## Ca$_{4}$SiGeO$_{8}$ in F222
HSE06 results
highest Γ-point phonon frequency of the simulation cell: 913.4 cm⁻¹

## BaTe$_{3}$ in P-42$_{1}$m
r2SCAN results
highest Γ-point phonon frequency of the simulation cell: 167.8 cm⁻¹

## HfGe in P2$_{1}$/m
PET-OMAD-S (machine-learned potential) results
highest Γ-point phonon frequency of the simulation cell: 235.9 cm⁻¹

## CsKWO2F4 in Cm
r2SCAN+D3(BJ)-ATM results
highest Γ-point phonon frequency of the simulation cell: 881.1 cm⁻¹
energy of mixing ΔE$_{mix}$ (reference states: Cs$_{2}$WO$_{2}$F$_{4}$ and K$_{2}$WO$_{2}$F$_{4}$, both in space group C2/m): 17.22 meV atom⁻¹

## RbCdIrI$_{3}$BrCl$_{2}$ in P1
r2SCAN results
highest Γ-point phonon frequency of the simulation cell: 307.8 cm⁻¹
energy of mixing ΔE$_{mix}$ (reference states: RbCdIrBr$_{4}$Cl$_{2}$ and RbCdIrI$_{4}$Cl$_{2}$, both in space group C2): -0.762 meV atom⁻¹

## ZnAl$_{2}$Se$_{3}$S in Cm
r2SCAN results
highest Γ-point phonon frequency of the simulation cell: 433.5 cm⁻¹
energy of mixing ΔE$_{mix}$ (reference states: ZnAl$_{2}$Se$_{4}$ and ZnAl$_{2}$S$_{4}$, both in space group P-42m): 5.369 meV atom⁻¹

## NiPdSi4 in P4/mmm
PBEsol results
highest Γ-point phonon frequency of the simulation cell: 397.9 cm⁻¹

## Sn3Pb2S2Se3 in Imm2
r2SCAN results
remark: doubtful: differences from other cells or methods may come from unequal k-meshes, smearings or other settings
highest Γ-point phonon frequency of the simulation cell: 207.0 cm⁻¹